## O9Pb3Ru2Sn in P4/mmm, no. 123, under biaxial strain of +1.5% in the (110) plane, other dimensions fixed
PBE results
total magnetic moment per atom: 0.27 Bohr magnetons per atom

## Na2Zn2CSe in P4mm, -1.2% uniaxial strain along [001]
RPBE+D3 results
effective mass of electrons: 0.13 m_e

## B4MoTi in Pmmm, no. 47
PBEsol results
average volume per atom: 8.5 Å^3/atom

## Ge2HfSi2Ta3 in Pm, no. 6
PBE results
electronic DOS in a window of about ±0.2 eV centered on the Fermi energy: 0.568 states/eV per atom